Simulation summary

Within DFT-PBEsol, Ti2RuNiBi2 [I-42d] is found to have a formation energy of -0.3 eV/atom.

Within DFT-r2SCAN, Co7Ge3Si [P-6m2] (remark: doubtful) is found to have a formation energy of 0.0 eV/atom.